Simulation summary

With HSE06 on r2SCAN+rVV10 geometries, we obtain for anatase-phase TiO$_2$ in which 1 N and 1 F replace O atoms in a cell of 16 formula units (lowest arrangement found, stress-free, space group Pmm2) (remark: not checked against measurements) a computed bandgap energy of 3.19 eV.

Calculations on [Zn(SO$_3$)(H$_2$O)$_5$] in water (octahedral, singlet, ligand bound by 1 O; ligand, in any protonation state: sulfite) with B3LYP-D4/C-PCM with no outer waters yield a largest harmonic wavenumber of 3827 cm-1.

Calculations on PH$_3$ on the chlorinated ($\bar{1}$11) surface of monoclinic HfO$_2$, carrying 2.3 terminal and 6.9 bridging Cl per nm² (coverage 0.76 per nm², intact) with r2SCAN+rVV10 yield a net Bader charge of the adsorbate of 0.02 e and a vacuum level shift upon adsorption of -0.19 eV.

Calculations on w-Al$_{0.75}$Sc$_{0.25}$N:Y with Y at 16.7% of cation sites ((0001) film at -1% biaxial strain, one quasi-random Al28Sc12Y8N48 cell) with r2SCAN+rVV10 (remark: the same calculation in HSE06 missed its lab check) yield a computed bandgap energy (counting any defect levels) of 3.40 eV.